Calculated properties

AlSb (F-43m) with Zn on 6.25% of the Al sites (1.1×10²¹ cm⁻³), periodic array of neutral dopants, at the undoped r2SCAN+rVV10 lattice, no spin-orbit coupling by r2SCAN meta-GGA (remark: not checked against measurements) -> dopant scattering potential for holes (rms matrix element times cell volume, between states 0.72 Å⁻¹ apart and 0.22 eV from the band edge) 84 eV Å³
bare Pd(111), ordered monolayer of the thiol C12H26S (R-SH → RS* + ½ H2, R = dodecyl), 5.09 molecules per nm², 1 per cell by optB88-vdW on rev-vdW-DF2 geometries (remark: this kind of calculation missed its lab check; r2SCAN+rVV10's magnetism here may be an artefact; such changes were mostly too negative; noisy by about 0.05 eV) -> change in work function on coating -1.92 eV
low-cristobalite SiO2(101) carrying 4.9 single (Q³) SiOH groups per 100 Å², reaction O-AlEt2* + N2H4 → O-AlEt(NHNH2)* + C2H6 (co-reactant's ligand exchange; following O-H* + AlEt3 → O-AlEt2* + C2H6; the grafted Al is bonded to one O and one OH of the surface), 1.63 nm² surface cell by HSE06-D3(BJ)//r2SCAN+rVV10 (remark: not checked against measurements) -> reaction energy (from the separated reactants to the separated products) -0.59 eV, reaction energy (from the separated reactants to the separated products, at the best site found) -1.48 eV, reaction energy (from the separated reactants to the adsorbed products, before desorption) -0.85 eV, desorption energy of the gaseous product 0.26 eV
gaseous BH(NMe2)2, name: bis(dimethylamino)borane by binary-encounter-Bethe (BEB) theory on G0W0 levels//ωB97X-D3(BJ) (remark: not checked against measurements) -> total electron-impact ionization cross section at 10 eV 0.341 Å², total electron-impact ionization cross section at 12 eV 0.940 Å², total electron-impact ionization cross section at 15 eV 2.62 Å², total electron-impact ionization cross section at 20 eV 6.86 Å², total electron-impact ionization cross section at 30 eV 13.2 Å², total electron-impact ionization cross section at 50 eV 18.3 Å²
ZnO (space group P63mc), Al on Zn's site at the threading edge (a-type) dislocation, Burgers vector 1/3⟨11-20⟩, line along [0001], glide plane (1-100), core structure: 8 ring, one defect per 10.4 Å of line by dielectric-dependent r2SCAN hybrid on r2SCAN geometries (remark: the same calculation in r2SCAN missed its lab check in Si) -> binding energy to the dislocation (positive if they attract, charge +1) 0.46 eV
c-indium oxide, Ir on the In site (IrIn), charge +3, spin 3/2, on the In site with 6 O at a mean 2.18 Å, about S6 symmetry, nucleus: In with 6 O at 2.16 to 2.24 Å, 5.08 Å from the atom with the most spin, mean of 6 alike by PBEsol on HSE06 geometries -> quadrupole coupling eQVzz/h of ¹¹⁵In 153 MHz, net spin on the atom (in its Voronoi cell) 0.000 electrons
YAl3N4 (space group Cm, No. 8), Cd on the Y site (CdY), atomically ordered alloy by r2SCAN meta-GGA (remark: this charge state isn't settled) -> Bader charge of the Cd atom (defect charge +3) 0.93 e, Bader charge of the Cd atom (defect charge +2) 0.82 e, Bader charge of the Cd atom (defect charge 0) 0.93 e, Bader charge of the Cd atom (defect charge -1) 0.91 e
Si at the Σ11 (332)[1-10] symmetric tilt grain boundary of fcc Cu, area per solute atom of 1.20 nm² by RPBE (remark: only its sign in r2SCAN was checked against measurements) -> Rice-Wang change in the work of separation per solute atom (negative if embrittling) (solute left where the cleavage finds it) -0.08 eV
cleavage of CH3CH(CH3)OH* into CH3CH(CH2)OH* and H* on the (111) face of rhodium predosed with 2.5 Me-amd per square nanometre, 1.57 nm² cell, Me-amd: N,N'-dimethylacetamidinate by rev-vdW-DF2 (remark: this method missed its lab check on clean surfaces' barriers; any barrier to entering the layer is left out) -> energy of the transition state relative to the gas-phase reactant -0.04 eV
boron nitride (space group F-43m, No. 216), Cl on the N site (ClN), neutral defects, 1 × 10²⁰ cm⁻³, 300 K, RTA by r2SCAN + T-matrix and Boltzmann transport (remark: this method missed its lab check) -> phonon frequency (below which 50% of the heat is carried) 5.4 THz, phonon mean free path (below which 50% of the heat is carried) 600 nm
baddeleyite-type hafnium oxide, defect pair of Y on the Hf site and Zr on the Hf site (YHf–ZrHf), +1 charge state, S = 1, near-C1 symmetry by r2SCAN on HSE06 geometries -> net spin on all the Hf atoms -0.07 electrons, net spin on all the O atoms 2.08 electrons, net spin on all the Y atoms -0.01 electrons, net spin on all the Zr atoms 0.00 electrons
HCO on F-precovered Mo(321) (10.8 F/nm²), 1.11 nm² surface supercell by r2SCAN+rVV10//rev-vdW-DF2 (remark: the same calculation in rev-vdW-DF2 missed its lab check on clean surfaces; the layer rearranges into a higher form than its reference, and a lower one may exist) -> formation energy (against CH4(g), H2O(g) and H2(g)) 1.48 eV, change in adsorption energy from the clean surface (positive if weaker) 1.27 eV
the aqueous cleavage of the Si-N bond of Si(NH2)2(OH)-NHSiH3 (a cluster model of silicon nitride) by HF2⁻, 1 further explicit water, etchant at 1 mol/L, associative path by ωB97M-V/SMD//B3LYP-D4 (remark: this method missed its lab check; with so few waters the separated reactants lie too high, so the etchant seems too reactive) -> electronic energy of the third intermediate relative to the separated reactants (adduct) -39.3 kJ/mol, electronic energy of the fourth transition state relative to the separated reactants (Si-N breaks) -31.0 kJ/mol, electronic energy of the product complex relative to the separated reactants -104.1 kJ/mol
interstitial-type H defect near the boundary of non-crystalline ZrO2 on non-crystalline Al2O3, amorphous Al2O3 layer, 4.7 Å away from interface 2, bonded to 1 oxygen when the charge is +1 and to 2 aluminum when it is -1 by HISS (remark: one site in one model; its depth differs with its charge; the same calculation in HSE06 missed its lab check) -> transition level above valence band of amorphous ZrO2 (+1/-1) 4.46 eV
the gas-phase dissociation Pt(OH)(Me-amd) → Pt(OH) + Me-amd, Me-amd: N,N'-dimethylacetamidinato by ωB97M-V//ωB97X-D3(BJ) (remark: not checked against measurements) -> bond dissociation energy at 0 K 3.78 eV
O vacancy near the amorphous La2O3/amorphous SiO2 interface, a-SiO2 side, 3.3 Å from interface 2, site with 2 Si nearest neighbors by r2SCAN meta-GGA (remark: one site in one model; a metastable level in HSE06; the same calculation in HSE06 missed its lab check) -> transition level above valence band of amorphous La2O3 (+1/0) 0.02 eV
monoclinic ZrO2 (space group P21/c), Mg on Zr's site next to Ti on Zr's site, in its lowest form at each charge by HSE06 hybrid DFT (remark: the pair may not be bound; the supercell may bias an open shell's anisotropy; not checked against measurements) -> lowest principal value of the elastic dipole (positive if it expands the crystal) (charge -3, Fermi level at the valence band top) -7.5 eV, middle principal value of the elastic dipole (positive if it expands the crystal) (charge -3, Fermi level at the valence band top) -5.5 eV, highest principal value of the elastic dipole (positive if it expands the crystal) (charge -3, Fermi level at the valence band top) 7.1 eV
the aqueous cleavage of the Si-O bond of Si(OH)3-OH by F⁻, no further explicit waters, etchant at 1 mol/L, associative path by DLPNO-CCSD(T)/CBS//B3LYP-D4 plus ωB97M-V/SMD solvation (remark: this method missed its lab check; the change with temperature is unreliable; with so few waters the barrier may be far off) -> log10 of the Eyring rate per bond in s⁻¹ (80 °C, 1 mol/L of etchant) 3.7
initially clean Si(100)-p(2×2) with buckled dimers after adsorption of 1.7 I atoms per nm², removal of one surface atom as SiI2(g), surface unit cell of 1.18 nm² by RPBE//r2SCAN+rVV10 (remark: not checked against measurements; an upper bound) -> removal energy (at the easiest site found, with any ligands taken from the surface) 4.34 eV
amorphous oxide of In and Zn in the atomic ratio 1:5, O atom (bonded to 1 In and 3 Zn; 3.05 Å from the defect) at an O vacancy (charge +2; the missing O was bonded to 4 Zn; nearest metals Zn at 2.1 Å, Zn at 2.4 Å, Zn at 2.5 Å, Zn at 3.1 Å and Zn at 3.2 Å) by HSE06 on r2SCAN geometries (remark: such values missed their lab check; a learned potential made the glass; includes a lasting rearrangement of the glass) -> quadrupole coupling C_Q of ¹⁷O -3.13 MHz
gas-phase protolysis Ta(N(CH3)2)5 + CH3OH → Ta(N(CH3)2)4(CH3O) + HN(CH3)2 by ωB97X-D3(BJ) -> activation entropy at 298 K and 1 bar (from separated reactants, singlet path) -196.4 J/(mol K), zero-point contribution to the activation enthalpy (from separated reactants, singlet path) 2.6 kJ/mol
magnesium oxide, Hf on the Mg site (HfMg), charge 0, spin 1, about C2h symmetry, nucleus: O with 5 Mg at 2.03 to 2.18 Å and 1 Hf at 2.21 Å, 2.21 Å from the atom with the most spin, mean of 2 alike by HSE06 hybrid DFT -> isotropic ¹⁷O hyperfine coupling a -9.70 MHz, axial ¹⁷O hyperfine coupling b (A∥ = a + 2b) -2.27 MHz, quadrupole coupling eQVzz/h of ¹⁷O 0.55 MHz, field-gradient asymmetry η 0.19, net spin on the atom (in its Voronoi cell) 0.085 electrons, net s spin on the atom (in its PAW sphere) 0.002 electrons
Ti at the Σ5 [001] symmetric tilt grain boundary with (210) boundary plane in fcc Al, Al-site substitution, solute areal density 2.8 nm⁻² by PBEsol + Landauer transport (remark: the same calculation in r2SCAN missed its lab check on pure metals' clean boundaries; may not be converged) -> specific resistance added to the clean boundary's 0.26 fΩ m², specific resistance 0.646 fΩ m², mean electron reflection probability 49.0 %, Landauer conductance per area 0.7597 ×10¹⁵ S/m²
reaction Ni(tmeda)Cl2* → Ni(CH3N(CH3)CH2CHN(CH3)CH3)Cl2* + H* on Ni/Si-terminated NiSi(010) (axes b < a < c), tmeda: tetramethylethylenediamine by r2SCAN+rVV10//rev-vdW-DF2 (remark: the same calculation in rev-vdW-DF2 missed its lab check; the surface itself rearranges; may be bound too weakly, as this method favours another spin; the path may rise further; a lower path, on which other bonds change too, may exist; it probably has a faster way to split; only an estimate, as no saddle converged; further bonds break past the saddle) -> activation barrier from the adsorbed reactant 1.50 eV, energy of the transition state relative to the gas-phase reactant -1.08 eV